AlZr4B7 in #187 by r2SCAN+D3(BJ)-ATM (remark: doubtful: the cell and its end members may not have kept one structure) => energy of mixing from ZrB2 and ZrAl2 in the P6/mmm structure 159.7 meV/atom
Al5Zr4B3 in #187 by DFT-HSE06 (remark: doubtful: the cell and its end members may not have kept one structure) => energy of mixing from ZrB2 and ZrAl2 in the P6/mmm structure 283.8 meV/atom